First-principles data

Q: What does r2SCAN ΔSCF on r2SCAN+rVV10 geometries give for an O atom (bonded to H and O; donating an H bond to O) of intact adsorbed H2O2 on bare a-InGaZnO4 (surface coverage 0.86 nm⁻²) (remark: not checked against measurements; one small patch, and a learned potential made the glass; at best metastable, as a reacted form is lower; less sure, as electrons probably drifted into a level that the hole pulls down)?
A: The O 1s BE shift (ref. O bound to H and O in H2O2 gas) is -2.17 eV and the final-state (screening) part of the O 1s shift (relative to O bonded to H and O in gaseous H2O2) is -2.38 eV.

Q: What does PBEsol ΔSCF on HSE06 geometries give for an O atom (bonded to 1 C at 1.46 Å and 2 Al at 1.88 to 1.90 Å; 0.4 Å into the amorphous Al2O3 from the interface at the C face (000-1) of 4H-SiC) in a stack of Al2O3 film on (0001)-oriented 4H-SiC (remark: atoms' shifts narrowly missed their lab check; one small model of the interface)?
A: The oxygen 1s binding energy minus its average over the interior of the amorphous Al2O3 layer is 0.17 eV, the initial-state O 1s core-level shift with respect to the average line position inside the a-Al2O3 is 0.86 eV and the screening contribution to the O 1s binding energy shift relative to the average in the amorphous Al2O3 interior is -0.69 eV.

Task: estimate the RPBE ΔSCF on r2SCAN+rVV10 geometries result for an O atom (bonded to C, and to 2 Mo of the surface; one of 2 alike) of intact adsorbed Mo(CO)6 on clean (110) surface of molybdenum (surface coverage 0.89 nm⁻²) (remark: not checked against measurements; partly dissociated, with a bond stretched by over 18%).
Answer: core-level shift (CLS) of O 1s, after addition of the surface's pre-adsorption work function, with respect to O bound to C in the free hexacarbonylmolybdenum(0) molecule -3.93 eV

Task: estimate the r2SCAN ΔSCF on HSE06 geometries result for an O atom (bonded to 1 Si at 1.67 Å and 2 In at 2.09 to 2.24 Å; 2.7 Å from the defect's centre; 0.3 Å into the amorphous SiO2 from the interface) at an O vacancy with added 2 F (charge 0; 1.3 Å into the amorphous InGaZnO4 from the interface) in a stack of amorphous SiO2/amorphous InGaZnO4 heterostructure (remark: atoms' shifts narrowly missed their lab check; one small model of the interface; includes this model's interface dipole).
Answer: ΔEB(O 1s) referenced to the average line position inside the a-InGaZnO4 layer without the defect 1.57 eV